Crystal & Symmetry & Case & Method & Volume [Å³ per atom] \\
\hline
CsKCl$_2$ & R$\bar{3}$m & biaxial ε$_∥$ = -0.5%, (0001) plane & SevenNet-0+D3(BJ) (machine-learned potential) & 36 \\
GaAlAsSb & Pmm2 & - & PW91 & 27 \\